Calculated properties

PET-OMAD-S (machine-learned potential) run on TiV₂SiC₄ (P3m1) finished: E_form = 0.03 eV/atom